First-principles data

film of NaBr (110) on CsS (101) by r2SCAN+rVV10 -> work of separation (WoS) 0.361 J/m^2, shortest distance across the interface 2.86 Å, interface dipole barrier 2.48 eV
Cu on Ga2AsSb (110) by r2SCAN with HSE06 band edges (remark: this method failed a lab check: a barrier's change between two contacts on one III–V crystal; this method failed a lab check: a barrier's change between two nitrides or other such compounds on Si or Ge) -> n-type SBH 0.133 eV, p-type SBH 0.279 eV
film of KMgF3 (110) on GaP (110), lattice match 2 by r2SCAN+rVV10 -> work of separation (WoS) 0.861 J/m^2, shortest distance across the interface 2.06 Å, interface dipole barrier -1.29 eV
film of Ru (10-10) on SrBi2Ta2O9 (110) by r2SCAN+rVV10 -> shortest distance across the interface 2.04 Å, interface dipole barrier 0.648 eV